Calculated properties

| Crystal | Symmetry | Theory | Result |
|---|---|---|---|
| ZrTa2Nb6 | C2/m | r2SCAN meta-GGA | bulk resistivity times mean free path along the axis where the product is largest 8.02 ×10⁻¹⁶ Ω m² |
| Sr8TlIn2 | C2/m | r2SCAN meta-GGA | bulk resistivity times mean free path along the axis where the product is largest 166 ×10⁻¹⁶ Ω m²; transport spin polarization 93 % |
| Sc7Al3 | Immm | r2SCAN meta-GGA | bulk resistivity times mean free path along the axis where the product is largest 35.3 ×10⁻¹⁶ Ω m²; transport spin polarization -10 % |
| U6Co | I4/mcm | r2SCAN meta-GGA | bulk resistivity times mean free path along the axis where the product is largest 18.1 ×10⁻¹⁶ Ω m²; transport spin polarization -3 % |
| Na8BaSr3 | P3m1 | r2SCAN meta-GGA | bulk resistivity times mean free path along the axis where the product is largest 43.0 ×10⁻¹⁶ Ω m² |
| Y3Ir2 | R-3 | r2SCAN meta-GGA | bulk resistivity times mean free path along the axis where the product is largest 47.0 ×10⁻¹⁶ Ω m² |
| Zr5Zn | Cmmm | r2SCAN meta-GGA | bulk resistivity times mean free path along the axis where the product is largest 19.1 ×10⁻¹⁶ Ω m² |
| InZr3Te6 | P21/m | r2SCAN+rVV10 | bulk resistivity times mean free path along the axis where the product is largest 398 ×10⁻¹⁶ Ω m² |
| Y2PtAgGa4 | Amm2 | r2SCAN meta-GGA | bulk resistivity times mean free path along the axis where the product is largest 35.2 ×10⁻¹⁶ Ω m² |
| Ba2ZnScSe5 | Cmc21 | r2SCAN+rVV10 | bulk resistivity times mean free path along the axis where the product is largest 99.2 ×10⁻¹⁶ Ω m² |
| BaPdPtGe2 | I-4m2 | r2SCAN meta-GGA | bulk resistivity times mean free path along the axis where the product is largest 31.4 ×10⁻¹⁶ Ω m² |
| Y4PtAsSe2 | P2/m | r2SCAN meta-GGA | bulk resistivity times mean free path along the axis where the product is largest 33.3 ×10⁻¹⁶ Ω m² |
| NiHfON | P21/m | r2SCAN meta-GGA | bulk resistivity times mean free path along the axis where the product is largest 218 ×10⁻¹⁶ Ω m² |
| SrScSb | P4/nmm | r2SCAN+rVV10 | bulk resistivity times mean free path along the axis where the product is largest 74.7 ×10⁻¹⁶ Ω m²; transport spin polarization 38 % |
| TaVSi | P4/nmm | r2SCAN meta-GGA | bulk resistivity times mean free path along the axis where the product is largest 14.1 ×10⁻¹⁶ Ω m² |
| Mo5Mn5Si6 | Amm2 | r2SCAN meta-GGA | bulk resistivity times mean free path along the axis where the product is largest 32.1 ×10⁻¹⁶ Ω m²; transport spin polarization 21 % |